DFT results

Compound, Space group, System, Functional, Remark, Result
Cl1 Eu6 F13, P3, -, r2SCAN, -, volume 16.4 Å³/atom
TlCd2O2(BO3), P2/m, (111) surface, r2SCAN, -, surface energy 0.66 J/m2
Li1 O2 Ru1, C2/m, (31-1) facet, r2SCAN, -, surface energy 1.15 J/m2
ordered Cd₀.₂₅Zn₀.₇₅Se₀.₂₅S₀.₇₅, R3m, (11-20) facet, r2SCAN, -, surface energy 0.59 J/m2
NaCl-type neodymium monoxide, -, -, r2SCAN, 4f moments left out, net magnetic moment 0.00 μB/atom
Cs2 Pd3 Se4, Fmmm, start: r²SCAN, G0W0@r2SCAN, -, least direct gap by G0W0 from r2SCAN 2.17 eV; excess of the least direct gap over the band gap by G0W0 from r2SCAN 0.12 eV
In1 Na5 Te3, P2₁/c, -, r2SCANh, -, formation energy -0.94 eV/atom
Al1 Mn1 Sc1, Imma, -, r2SCAN, -, shear modulus 66 GPa; Young's modulus 155 GPa
P2O3, P21, -, "the study of doping limits (r2SCAN+rVV10, against HSE06's band edges)", -, p-type doping limit above the valence-band top -0.92 eV
PbF3, P2/c, -, HSE06+D3, -, formation energy -2.13 eV/atom
Cu1 Fe3 O12 Sr4, Im-3m, -, r2SCAN, -, formation energy -2.12 eV/atom
silver cobalt oxide, P6₃/mmc, -, r2SCAN+U+rVV10, -, net magnetic moment 0.00 μB/atom
Ir1 Li1 Pd3 Zn3, Cmme, -, r2SCAN, -, formation energy -0.49 eV/atom
Se1 Sn3 Te2, P-3m1, -, r2SCAN+rVV10, -, bulk modulus 50 GPa
Co5 Mn2 Si12, P4/mmm, "neutral Mn-site vacancy, Mn-rich", r2SCAN, -, formation energy 0.08 eV
dicalcium aluminate, Pmna, (010) facet, r2SCAN, perhaps lowered by a distortion, surface energy 0.84 J/m2
Cd7Sb2Te4, C2/c, -, r2SCAN+rVV10, -, density 6.00 g/cm³; cohesive energy 2.25 eV/atom
Ru2ZnSi, Fm-3m, -, r2SCAN, -, net magnetic moment 0.00 μB/atom
Ca1 Ni4 Sb2, I4/mcm, -, r2SCAN, -, volume 16.2 Å³/atom
Ca1 La1 Li1 O6 W1, P2₁, -, HSE06, -, theoretical least direct gap 4.96 eV
indium(I) iodide, Cmcm, (201) facet, r2SCAN+rVV10, -, surface energy 0.25 J/m2
MnFe2Co3, P4/mmm, -, r2SCAN, -, shear modulus 126 GPa; Young's modulus 315 GPa
Be1 Cd4 Te5, I-4, -, r2SCAN+rVV10, -, volume 31.7 Å³/atom
B2 Ni7 Sc3, R-3m, "(11-26) facet, no spin", r2SCAN, -, surface energy 2.10 J/m2